DFT results

formula & system & method & shortest H–Mo interatomic distance [Å] & hydrogen solute charge by Bader partitioning [e] & volume of the H solute's Voronoi cell [Å3] \\
\hline
hydrogen interstitial impurity at the Σ75 asymmetric boundary in bcc molybdenum ((3 $\bar{4}$ 0)/(2 $\bar{1}$1 10), 52.2° misorientation) & site ranked 2 of 210 by stability with a machine-learned interatomic potential (1 = most stable), 0.67 solute atoms/nm² & DFT (r2SCAN) & 1.93 & -0.48 & 11.6 \\